First-principles data

Mo2GeSi3 (P4mm, #99), H at an interstitial site (H_i) by r2SCAN => change in total magnetic moment of the cell on adding one H atom 0.00 μ_B
MoTi2B4C (R-3m, #166), H at an interstitial site (H_i) by r2SCAN => change in total magnetic moment of the cell on adding one H atom 0.00 μ_B
SnFe7 (Im-3m, #229), H at an interstitial site (H_i) by r2SCAN => change in total magnetic moment of the cell on adding one H atom 0.38 μ_B, drop in the cell's total magnetization with one H atom added -0.38 μ_B
TaIrGe (F-43m), interstitial H by BEEF-vdW => change in total magnetic moment of the cell on adding one H atom 0.00 μ_B
β-Si3N4 (P63/m, #176), H at an interstitial site (H_i) by r2SCAN => change in total magnetic moment of the cell on adding one H atom 1 μ_B
Ni2GaSi3 (Pn-3m), interstitial H by revTPSS => change in total magnetic moment of the cell on adding one H atom 0.00 μ_B
Mo2WGeSi5 (Cmmm, #65), H at an interstitial site (H_i) by r2SCAN => change in total magnetic moment of the cell on adding one H atom 0.00 μ_B
W4SiB4 (Immm, #71), H at an interstitial site (H_i) by r2SCAN => change in total magnetic moment of the cell on adding one H atom 0.00 μ_B
GaRu2Ge (Fm-3m, #225), H at an interstitial site (H_i) by r2SCAN => change in total magnetic moment of the cell on adding one H atom 0.00 μ_B
ZnNiAs (F-43m, #216), H at an interstitial site (H_i) by revTPSS => change in total magnetic moment of the cell on adding one H atom 0.00 μ_B
Cu2Pd2Y5 (I4/mmm, #139), H at an interstitial site (H_i) by r2SCAN => change in total magnetic moment of the cell on adding one H atom -0.91 μ_B
Al9TaTi2 (I4/mmm, #139), H at an interstitial site (H_i) by r2SCAN => change in total magnetic moment of the cell on adding one H atom 0.00 μ_B
BeW4B4 (C2/m, #12), H at an interstitial site (H_i) by r2SCAN => change in total magnetic moment of the cell on adding one H atom 0.00 μ_B
NiB (Cmcm), interstitial H by revTPSS => change in total magnetic moment of the cell on adding one H atom 0.00 μ_B
NiPrB (P4/nmm, #129), H at an interstitial site (H_i) by MS2 (remark: 4f moments left out) => change in total magnetic moment of the cell on adding one H atom 0.00 μ_B
Rh6Fe7 (R-3, #148), H at an interstitial site (H_i) by r2SCAN => change in total magnetic moment of the cell on adding one H atom -0.81 μ_B, drop in the cell's total magnetization with one H atom added 0.81 μ_B
Hf3TaFe8 (P3m1), interstitial H by r2SCAN => change in total magnetic moment of the cell on adding one H atom 0.58 μ_B, drop in the cell's total magnetization with one H atom added -0.58 μ_B
Co3ZrB2 (R-3m, #166), H at an interstitial site (H_i) by r2SCAN => change in total magnetic moment of the cell on adding one H atom 0.00 μ_B
PtNi2CoSi8 (P4/mmm, #123), H at an interstitial site (H_i) by r2SCAN => change in total magnetic moment of the cell on adding one H atom 0.00 μ_B
L12 GaFe3, H at an interstitial site (H_i) by r2SCAN => change in total magnetic moment of the cell on adding one H atom 0.01 μ_B, drop in the cell's total magnetization with one H atom added -0.01 μ_B
Cu22MgCa6 (I4mm, #107), H at an interstitial site (H_i) by r2SCAN => change in total magnetic moment of the cell on adding one H atom 0.00 μ_B
CoNb5 (Cmmm, #65), H at an interstitial site (H_i) by r2SCAN => change in total magnetic moment of the cell on adding one H atom 0.00 μ_B
Ti7Nb3MoB12C5 (R3m), interstitial H by r2SCAN => change in total magnetic moment of the cell on adding one H atom 0.00 μ_B
Ta3BC2 (Cmcm), interstitial H by revTPSS => change in total magnetic moment of the cell on adding one H atom 0.00 μ_B